At the PET-OMAD-S (machine-learned potential) level, rock-salt LaAs in Fm$\bar{3}$m (-0.5% uniaxial strain along [111]) shows a lowest optical phonon at the zone centre (negative if imaginary) of 108.8 cm⁻¹. At the PBE level, 2H-SiGe (+2% uniaxial strain along [1-100]) shows a lowest optical phonon at the zone centre (negative if imaginary) of 67.00 cm⁻¹. According to PBEsol, ZrTaCN in P4/mmm has a lowest optical phonon at the zone centre (negative if imaginary) of 176.6 cm⁻¹. According to PET-OMAD-S (machine-learned potential), Al$_{2}$CS in R3m (+2% uniaxial strain along [11-20], other dimensions held) has a lowest optical phonon at the zone centre (negative if imaginary) of 141.1 cm⁻¹. At the r2SCAN level, In$_{2}$GaAl$_{2}$P$_{5}$ in R3m (+3.6% uniaxial strain along [1-100]) shows a lowest optical phonon at the zone centre (negative if imaginary) of 44.48 cm⁻¹. At the PBEsol level, HfSn$_{3}$O$_{8}$ in Pmmm (+4.5% biaxial strain in the (010) plane) shows a lowest optical phonon at the zone centre (negative if imaginary) of 56.36 cm⁻¹. At the PBEsol level, AlS2ScSe in P2/m shows a lowest optical phonon at the zone centre (negative if imaginary) of 66.09 cm⁻¹. According to SevenNet-0 (machine-learned potential), a free-standing 2D crystal of HfSiTe (+2% biaxial strain in its plane) has a lowest optical phonon at the zone centre (negative if imaginary) of 41.54 cm⁻¹.